First-principles data

Calculations on ordered AlP0.2As0.8 in I-4, no. 82 with PBEsol yield a lattice constant a of 8.914 Å, a lattice constant c of 5.638 Å, a density of 3.452 g/cm³, a mean distance to the nearest neighbour of 2.417 Å, a shortest distance from As to its first shell of neighbours of 2.454 Å and a longest distance from As to its first shell of neighbours of 2.460 Å.